tetragonal titanium telluride (TiTe4) [P4/mcc, No. 124], (110)-oriented surface by r2SCAN -> vacuum work function 4.47 eV
Rh2InGa [P4/mmm], (102) surface by r2SCAN -> vacuum work function 4.80 eV
hexagonal ThAl3 intermetallic [P63/mmc, No. 194], (30-31)-oriented surface by r2SCAN -> vacuum work function 3.68 eV
orthorhombic lutetium platinum silicide (LuPt2Si) [Pnma, No. 62], (211)-oriented surface by r2SCAN -> vacuum work function 4.36 eV
Ti3O5 [C2/m], (001) surface by r2SCAN -> vacuum work function 4.54 eV
rhombohedral Mo7Cr intermetallic [R-3m, No. 166], (21-31)-oriented surface by r2SCAN -> vacuum work function 4.12 eV
C54-TiSi2, (111)-oriented surface by PBEsol -> vacuum work function 4.54 eV; vs experimental value: TiSi2 (Fddd): work function 3.95 eV
SrCu2Sn2 [C2/m], (310) surface by r2SCAN+rVV10 -> vacuum work function 3.67 eV
orthorhombic tantalum rhodium phosphide (TaRhP) [Pnma, No. 62], (210)-oriented surface by r2SCAN -> vacuum work function 4.47 eV
hexagonal Ti4GeN3 [P63/mmc, No. 194], (10-10)-oriented surface by r2SCAN -> vacuum work function 3.12 eV
hexagonal platinum boride (Pt2B) [P63/mmc, No. 194], (10-11)-oriented surface by r2SCAN -> vacuum work function 5.28 eV
orthorhombic MgZr8 intermetallic [Cmcm, No. 63], (061)-oriented surface by r2SCAN -> vacuum work function 3.76 eV
orthorhombic PdAu intermetallic [Pmma, No. 51], (011)-oriented surface by r2SCAN -> vacuum work function 5.33 eV
Ru7IrO16 [Immm], (114) surface by r2SCAN -> vacuum work function 5.32 eV
Ta2Cu [I4/mmm], (105) surface by r2SCAN -> vacuum work function 4.14 eV
HfZnAl2 [P4/mmm], (212) surface by r2SCAN -> vacuum work function 4.20 eV
tetragonal NaAu4Cd2 intermetallic [I4/mmm, No. 139], (001)-oriented surface by r2SCAN -> vacuum work function 4.11 eV
rhombohedral Sc2SbS [R-3m, No. 166], (10-14)-oriented surface by r2SCAN+rVV10 -> vacuum work function 3.61 eV
tetragonal Zr2Pt intermetallic [I4/mcm, No. 140], (101)-oriented surface by r2SCAN -> vacuum work function 3.63 eV
hexagonal LaAu2 intermetallic [P6/mmm, No. 191], (10-12)-oriented surface by r2SCAN -> vacuum work function 3.33 eV
Cu4ZnAl5 [P-3m1], (10-10) surface by r2SCAN -> vacuum work function 4.59 eV
hexagonal TaRu3 intermetallic [P63/mmc, No. 194], (10-10)-oriented surface by r2SCAN -> vacuum work function 4.65 eV
tetragonal strontium bismuth oxide (Sr7Bi3O2) [I4/mmm, No. 139], (110)-oriented surface by r2SCAN -> vacuum work function 2.43 eV
HoRh4Si2 [Pnma], (011) surface by r2SCAN -> vacuum work function 4.16 eV
V-phase Nb4Ni4Si7, (501)-oriented surface, spin-restricted by r2SCAN -> vacuum work function 4.53 eV
tetragonal lanthanum silicide (La5Si4) [P41212, No. 92], (101)-oriented surface by r2SCAN -> vacuum work function 3.34 eV
tetragonal WCr2 intermetallic [I4/mmm, No. 139], (105)-oriented surface by r2SCAN -> vacuum work function 4.27 eV
tetragonal Y2IrGa8 intermetallic [P4/mmm, No. 123], (101)-oriented surface by r2SCAN -> vacuum work function 3.72 eV
monoclinic CeCoAl intermetallic [C2/m, No. 12], (31-1)-oriented surface, spin-restricted by r2SCAN -> vacuum work function 3.30 eV
Ca3Ag3Zn8 [Immm], (123) surface by r2SCAN+rVV10 -> vacuum work function 3.67 eV
Zr4N5 [C2/m], (31-2) surface by r2SCAN -> vacuum work function 2.51 eV
Pt8Cd [I4/mmm], (411) surface by r2SCAN -> vacuum work function 5.32 eV